Simulation summary

formula & case & functional & remark & result \\
\hline
atomic O adsorbed on Rh(111) precovered with 5.1 O per nm² & 1.57 nm² cell & rev-vdW-DF2 & - & q$_{Bader}$(ads) -0.70 e; work function shift upon adsorption 0.07 eV; ω$_{max}$ of the adsorbate (harmonic) 492 cm⁻¹ \\
AlH(N(CH3)2) adsorbed on Al-terminated γ-TiAl(110) & - & rev-vdW-DF2 & - & q$_{Bader}$(ads) -0.52 e; ΔΦ upon adsorption (1 adsorbate per 1.37 nm²) -0.21 eV; ω$_{max}$ of the adsorbate (harmonic) 2984 cm⁻¹ \\
BHF adsorbed on the Mo(111) surface & - & rev-vdW-DF2 & - & q$_{Bader}$(ads) -0.80 e; ΔΦ upon adsorption (1 adsorbate per 1.2 nm²) 0.10 eV; ω$_{max}$ of the adsorbate (harmonic) 1713 cm⁻¹ \\
Hf(NH$_2$)(HI)I$_2$ on the Hf/N-terminated (100) surface of HfN & - & rev-vdW-DF2 & the program warned about an electronic state & q$_{Bader}$(ads) -0.76 e; ΔΦ upon adsorption (1 adsorbate per 1.03 nm²) 1.13 eV; ω$_{max}$ of the adsorbate (harmonic) 3417 cm⁻¹ \\
Si$_2$Cl$_6$-adsorbed α-quartz SiO$_2$ (0001) surface, 9.7 geminal silanol groups/nm² & adsorbed without dissociation, 0.70/nm² & r2SCAN+rVV10 & - & total Bader charge summed over the adsorbate atoms, net of nuclear charge 0.02 e; vacuum level shift upon adsorption -0.03 eV \\
Ru(CO)$_2$ adsorbed on the Ru(10$\bar{1}$1) surface & - & rev-vdW-DF2 & - & q$_{Bader}$(ads) -0.93 e; ΔΦ upon adsorption (1 adsorbate per 0.93 nm²) 0.07 eV; ω$_{max}$ of the adsorbate (harmonic) 1436 cm⁻¹ \\
pyridine/Pd(111), clean surface & adsorbed without dissociation, 0.95/nm² & r2SCAN+rVV10 & - & total Bader charge summed over the adsorbate atoms, net of nuclear charge -0.13 e; Δφ upon adsorption -0.84 eV \\
1,3-dimethylimidazol-2-ylidene adsorbed on bare α-MoO3(010) & adsorbed without dissociation, 0.77/nm² & r2SCAN+rVV10 & - & total Bader charge summed over the adsorbate atoms, net of nuclear charge 1.47 e; vacuum level shift upon adsorption -1.92 eV; adsorbate magnetic moment, Hirshfeld spin analysis, magnitude 0.01 μB \\
Ti(NH$_3$)Cl$_2$ on the N/Ti-terminated (100) surface of TiN & - & rev-vdW-DF2 & - & q$_{Bader}$(ads) -0.03 e; ΔΦ upon adsorption (1 adsorbate per 1.07 nm²) -0.20 eV; ω$_{max}$ of the adsorbate (harmonic) 3461 cm⁻¹ \\
CHCHCHCCHO adsorbed on Ir(111) & - & rev-vdW-DF2 & - & q$_{Bader}$(ads) -0.55 e; ΔΦ upon adsorption (1 adsorbate per 1.03 nm²) -1.08 eV; ω$_{max}$ of the adsorbate (harmonic) 3060 cm⁻¹ \\
CH$_3$C(O)CHCCH on the Al/Ir-terminated (110) surface of IrAl & - & rev-vdW-DF2 & - & q$_{Bader}$(ads) -1.64 e; ΔΦ upon adsorption (1 adsorbate per 1.02 nm²) -0.94 eV; ω$_{max}$ of the adsorbate (harmonic) 3066 cm⁻¹ \\
Ti(OMe)4 adsorbed on Si(100)-(2×1), with one Cl on each dimer atom & coverage 0.85 per nm², intact & r2SCAN+rVV10 & at best metastable, as a reacted form is lower in r2SCAN+rVV10 & total Bader charge summed over the adsorbate atoms, net of nuclear charge 0.00 e; vacuum level shift upon adsorption -0.38 eV \\
HF adsorbed on bare Ni(111) & coverage 1.20 per nm², intact & r2SCAN+rVV10 & - & total Bader charge summed over the adsorbate atoms, net of nuclear charge -0.05 e; Δφ upon adsorption -0.03 eV; adsorbate magnetic moment, Hirshfeld spin analysis, magnitude 0.01 μB \\
TaF$_5$ on the bare copper (111) surface & adsorbed without dissociation, 1.14/nm² & r2SCAN+rVV10 & - & total Bader charge summed over the adsorbate atoms, net of nuclear charge -0.30 e; Δφ upon adsorption 0.41 eV \\
N$_2$O on hydroxyl-covered wurtzite ZnO(0001), bridging OH density 5.6 nm⁻² & adsorbed without dissociation, 0.92/nm² & r2SCAN+rVV10 & the slab has an unscreened polarization field & total Bader charge summed over the adsorbate atoms, net of nuclear charge -0.04 e; vacuum level shift upon adsorption 0.00 eV \\
CH3CH2CH2CH2 adsorbed on Al/Rh-terminated RhAl(110) & - & rev-vdW-DF2 & - & q$_{Bader}$(ads) -0.19 e; ΔΦ upon adsorption (1 adsorbate per 1.01 nm²) -0.46 eV; ω$_{max}$ of the adsorbate (harmonic) 3007 cm⁻¹ \\
Si(OEt)4 adsorbed on bare C54-TiSi2(001) & coverage 0.64 per nm², intact & r2SCAN+rVV10 & the thin slab distorts; the surface is metastable, as it has a lower form & total Bader charge summed over the adsorbate atoms, net of nuclear charge -0.77 e; Δφ upon adsorption -0.35 eV \\
adsorbed O atom on the bare (111) surface of aluminum & at an adsorbate coverage of 0.91 per square nanometre & r2SCAN+rVV10 & some Bader basins are ill defined & total Bader charge summed over the adsorbate atoms, net of nuclear charge -1.83 e \\
AlHCl surface species on an Al$_3$Ti(110) slab with aluminum termination & - & rev-vdW-DF2 & - & q$_{Bader}$(ads) -0.71 e; ΔΦ upon adsorption (1 adsorbate per 1.4 nm²) 0.38 eV; ω$_{max}$ of the adsorbate (harmonic) 1283 cm⁻¹ \\
adsorption system of TiI4 on hydroxylated Al2O3(0001) (α phase), 15.3 bridging OH nm^-2 & molecularly adsorbed at 0.73 per nm² & r2SCAN+rVV10 & - & total Bader charge summed over the adsorbate atoms, net of nuclear charge -0.06 e; vacuum level shift upon adsorption 1.91 eV \\
atom of nitrogen bound to the Si termination of HfSi(210) (axes chosen so that b < c < a) & - & rev-vdW-DF2 & - & q$_{Bader}$(ads) -1.80 e; ΔΦ upon adsorption (1 adsorbate per 1.07 nm²) 0.17 eV; ω$_{max}$ of the adsorbate (harmonic) 557 cm⁻¹ \\
CoCp adsorbed on Co/Si-terminated CoSi2(110) & - & rev-vdW-DF2 & - & q$_{Bader}$(ads) -0.74 e; ΔΦ upon adsorption (1 adsorbate per 1.21 nm²) -0.70 eV; ω$_{max}$ of the adsorbate (harmonic) 3120 cm⁻¹ \\
atomic F adsorbed on fluorinated monoclinic HfO2(-111), with 18.3 F per nm² & at an adsorbate coverage of 0.76 per square nanometre & r2SCAN+rVV10 & the surface is metastable, as it has a lower form; a bond of the surface opens & total Bader charge summed over the adsorbate atoms, net of nuclear charge -0.74 e; vacuum level shift upon adsorption -0.19 eV; adsorbate magnetic moment, Hirshfeld spin analysis, magnitude 0.01 μB \\
adsorbed S atom on the bare (110) surface of tungsten & at an adsorbate coverage of 0.88 per square nanometre & r2SCAN+rVV10 & - & total Bader charge summed over the adsorbate atoms, net of nuclear charge -0.91 e; Δφ upon adsorption -0.03 eV; adsorbate magnetic moment, Hirshfeld spin analysis, magnitude 0.00 μB \\
hexafluorobutadiene adsorbed on β-Si3N4(0001) with 6.0 NH2 and 6.0 NH per nm² & adsorbed without dissociation, 0.67/nm² & r2SCAN+rVV10 & - & total Bader charge summed over the adsorbate atoms, net of nuclear charge -0.04 e; vacuum level shift upon adsorption 0.08 eV \\
NH3 adsorbed on a free monolayer of WS2 & coverage 0.72 per nm², intact & r2SCAN+rVV10 & - & total Bader charge summed over the adsorbate atoms, net of nuclear charge 0.03 e; vacuum level shift upon adsorption -0.44 eV \\
H$_2$S/GaAs(110)-(OH,H) with one OH on every top Ga and one H on every top As & adsorbed without dissociation, 0.74/nm² & r2SCAN+rVV10 & the surface is metastable, as it has a lower form; at best metastable, as a reacted form is lower in r2SCAN+rVV10 & total Bader charge summed over the adsorbate atoms, net of nuclear charge 0.01 e; vacuum level shift upon adsorption 0.08 eV \\
CH$_3$CC surface species on a Mo$_5$Si$_3$(110) slab with silicon termination & - & rev-vdW-DF2 & - & q$_{Bader}$(ads) -1.22 e; ΔΦ upon adsorption (1 adsorbate per 1.01 nm²) -0.40 eV; ω$_{max}$ of the adsorbate (harmonic) 3012 cm⁻¹ \\
HfCl$_4$ adsorption on fluorinated rutile-phase TiO$_2$(110) (5.2 F_t and 5.2 F_br per nm²) & adsorbed without dissociation, 0.87/nm² & r2SCAN+rVV10 & the surface is metastable, as it has a lower form & total Bader charge summed over the adsorbate atoms, net of nuclear charge 0.22 e; vacuum level shift upon adsorption 0.70 eV \\
aniline adsorbed on bare NiAl(110) & coverage 1.08 per nm², intact & r2SCAN+rVV10 & - & total Bader charge summed over the adsorbate atoms, net of nuclear charge -0.07 e; Δφ upon adsorption -1.12 eV \\
InMe3 adsorbed on a free monolayer of MoS2 & adsorbed without dissociation, 0.72/nm² & r2SCAN+rVV10 & - & total Bader charge summed over the adsorbate atoms, net of nuclear charge -0.01 e; vacuum level shift upon adsorption 0.14 eV \\
adsorbed MoO(HCl)(NH$_2$)Cl$_2$ on β-phase Mo$_2$N(001) with a mixed Mo–N termination & - & rev-vdW-DF2 & - & q$_{Bader}$(ads) -1.28 e; ΔΦ upon adsorption (1 adsorbate per 1.08 nm²) 0.14 eV; ω$_{max}$ of the adsorbate (harmonic) 3423 cm⁻¹ \\